Computed values

Task: estimate the LDA result for a two-dimensional structure of rhombohedral As2 S1 Te2 (R-3m, No. 166) (1-layer).
Answer: energy of cleavage 0.24 J/m2